1. Zr₂PtAuAl₂ (space group P-6m2): r2SCAN ε″ (interband, 3 eV) 12, ε″ (interband, 5 eV) 9.9
2. Sr₂Ir₂Ge (space group C2/c): r2SCAN zz component of the Sr electric-field-gradient tensor in its principal axis system 11.7 ×10²¹ V/m², Sr quadrupolar asymmetry parameter ηQ 0.78, magnitude of CQ(Sr) 86.1 MHz, highest Sr NQR frequency 13.6 MHz, zz component of the Ge electric-field-gradient tensor in its principal axis system -10.3 ×10²¹ V/m², Ge quadrupolar asymmetry parameter ηQ 0.39
3. UPS (space group P4/nmm): r2SCAN ε″ (interband, 3 eV) 8.6, ε″ (interband, 5 eV) 10
4. Sc₂Hf₃Co₂ (space group C2/m): r2SCAN N_3d(EF) of Sc in states/(eV·Sc atom) 0.81, N_5d(EF) of Hf in states/(eV·Hf atom) 0.51, N_3d(EF) of Co in states/(eV·Co atom) 0.25
5. Ti₈FeNi₃ (space group P4/mmm): r2SCAN (remark: metallic, and in good metals electrons carry most of the heat) bulk-to-shear modulus ratio 2.28, longitudinal wave speed cL 6.42 km/s, S-wave velocity VS 3.38 km/s, average sound velocity 3.78 km/s, Debye characteristic temperature 463 K, minimum lattice contribution to the thermal conductivity 1.2 W/mK
6. Pt3AgZn6 (space group P21/m): r2SCAN average QTAIM atomic volume of Pt 19.3 Å³, average QTAIM atomic volume of Ag 16.7 Å³, average QTAIM atomic volume of Zn 11.6 Å³
7. MgZnGe₂O₆ (space group C2/c): r2SCAN E_hull 20 meV atom⁻¹, E_coh per atom 4.85 eV per atom, D_calc 4.97 g/cm^3
8. LaYRh₂ (space group Amm2): r2SCAN volume-normalised absorption cross-section of a small spherical particle in water over 400–700 nm 13 μm²/μm³, volume-normalised absorption cross-section of a small spherical particle in water over 700–1350 nm 3.7 μm²/μm³
9. Ba₄SiI₃ (space group P2/c): r2SCAN+rVV10 DOS(EF) 0.35 per eV per atom
10. HfVSe₄ (space group C2/m): r2SCAN+rVV10 (remark: metallic, and in good metals electrons carry most of the heat) bulk-to-shear modulus ratio 1.68, longitudinal wave speed cL 3.12 km/s, S-wave velocity VS 1.80 km/s, average sound velocity 2.00 km/s, Debye characteristic temperature 210 K, minimum lattice contribution to the thermal conductivity 0.46 W/mK
11. Ca2ScInO (space group P4/mmm): r2SCAN bare plasma frequency ωpl 0.93 eV, rms Fermi velocity ⟨v_F²⟩^(1/2) 2.41 ×10⁵ m/s, ρλ 150 ×10⁻¹⁶ Ω m², minimum unscreened plasma frequency 0.81 eV, Drude plasma energy (maximum over directions) 0.99 eV, ρ × λ (best axis) 136 ×10⁻¹⁶ Ω m²
12. paraelectric SbSI: r2SCAN+rVV10 effective mass of holes in the b direction 0.62 m0, hole effective mass along the c axis 1.2 m0, mh* along a 1.6 m0
13. C11H15LaO10 (space group P-1): r2SCAN+rVV10 zz component of the La electric-field-gradient tensor in its principal axis system -3.71 ×10²¹ V/m², La quadrupolar asymmetry parameter ηQ 0.31, magnitude of CQ(La) 18.5 MHz, highest La NQR frequency 3.92 MHz
14. orthorhombic Bi₂Se₃: r2SCAN shifted to the HSE06 gap + spin-orbit coupling theoretical absorption edge offset above Eg 0.02 eV, energy at which direct absorption first reaches 10 per micrometre 1.43 eV, optical absorption coefficient for vertical transitions at a wavelength of 589 nm 44 per μm, limiting efficiency of a 0.5-micrometre-thick solar cell based on the direct absorption spectrum 31.0 %
15. K2NiRhF6 (space group I4/mmm): r2SCAN+U magnetization M 0.10 μB/atom
16. PrRh₂Si₂ (space group I4/mmm): r2SCAN C11 251 GPa, C12 128 GPa, C13 92.2 GPa, C33 196 GPa, C44 104 GPa, C66 128 GPa